Task: estimate the PBEsol+D3 result for CsSbSn (space group P3m1).
Answer: calculated smallest direct gap 0.376 eV

Q: What does SevenNet-0 (machine-learned potential) give for Al$_2$Ir (space group Fm$\bar{3}$m)?
A: The volume is 17.4 Å³/atom.

Q: What does hybrid DFT (HSE06) give for CRhTi$_2$ (space group P6$_3$/mmc) (in the unit cell of V$_2$RhC)?
A: The calculated band gap is 0.00 eV.

Task: estimate the MACE-MPA-0 (machine-learned potential) result for GaNSr (space group P4/nmm).
Answer: elastic constant C44 13.68 GPa, Poisson's ratio (Hill average) 0.304, longitudinal speed of sound in a polycrystal 4.140 km/s, transverse speed of sound in a polycrystal 2.197 km/s and elastic Debye temperature 272.5 K

Task: estimate the DFT (r2SCAN) result for AgAl$_2$LiSe$_4$ (space group I$\bar{4}$2m) (+1.8% shear deformation between [110] and [001]).
Answer: mean distance to the nearest neighbour 2.452 Å, shortest distance from Al to its first shell of neighbours 2.408 Å and longest distance from Al to its first shell of neighbours 2.415 Å

Task: estimate the PET-OMat-S+D3(BJ) (machine-learned potential) result for 3R-WS2 (space group R3m) (+1% uniaxial strain along [11-20], other dimensions held).
Answer: energy relative to the unstrained cell 1.190 meV/atom and uniaxial stress, positive in tension 2.184 GPa

Q: What does r2SCAN+D3(BJ) give for Ag$_2$Br$_2$Cl$_4$Hf (space group C2/m)?
A: The highest zone-centre vibration of the computed cell is 301.6 cm⁻¹ and the energy of mixing from Ag2HfCl6 and Ag2HfBr6 in the P-31m structure is -1.366 meV/atom.

Task: estimate the DFT (PBEsol) result for P$_3$STe$_2$Y$_6$ (space group C2/m).
Answer: volume 23.8 Å³/atom

Task: estimate the mBJ result for BaMgO$_2$ (space group P4/nmm) (remark: doubtful).
Answer: hole mass (harmonic mean over directions) 1.753 m_e

Q: What does DFT (LDA) give for Hf$_2$TiV (space group F$\bar{4}$3m) (remark: doubtful)?
A: The Drude plasma energy (mean over directions) is 5.317 eV and the resistivity times mean free path, ρλ (mean over directions) is 5.875 10⁻¹⁶ Ω m².

Q: What does DFT (PBEsol) give for AuBaGe$_3$ (space group I4mm)?
A: The elastic constant C33 is 113.3 GPa, the elastic constant C44 is 46.68 GPa, the highest zone-centre vibration of the computed cell is 201.9 cm⁻¹, the Poisson's ratio (Hill average) is 0.286, the longitudinal speed of sound in a polycrystal is 3.824 km/s and the transverse speed of sound in a polycrystal is 2.093 km/s.

Q: What does DFT (r2SCAN) give for CdZn4S4Se (space group Imm2) (on the lattice of MgZn4S4Se)?
A: The mean distance to the nearest neighbour is 2.356 Å and the mean distance from the Cd site to its 4 nearest neighbours is 2.505 Å.

Q: What does GW (G₀W₀@HSE06) give for AlCOY (space group P6$_3$mc)?
A: The calculated smallest direct gap is 3.507 eV.

Task: estimate the DFT (r2SCAN) result for HgPtTi (space group P4/nmm).
Answer: density of states within about 0.2 eV of the Fermi level 0.795 states/eV per atom

Task: estimate the hybrid DFT (HSE06) result for Mo$_2$Pb$_3$Sb (space group Fmm2).
Answer: formation energy 0.29 eV/atom

Task: estimate the DFT (r2SCAN) result for Ti6SiSn2 (space group P-62m).
Answer: volume 17.9 Å³/atom